Compound & Symmetry & Theory & Result & experiment \\
\hline
β-lithium aluminide & No. 227 & r2SCAN & average volume per atom 16.0 Å³ per atom & - \\
face-centered cubic elemental lead & - & optB86b-vdW & a 4.979 Å & a = 4.949 Å (293 K) \\
defect chalcopyrite zinc gallium sulfide & - & OFR2 & average volume per atom 20.5 Å³ per atom & - \\
Cs$_2$Hg$_3$I$_8$ & No. 8 & rVV10 & a 7.409 Å; length of lattice vector b 21.980 Å; c lattice constant 7.678 Å; angle β between lattice vectors a and c 110.60 ° & - \\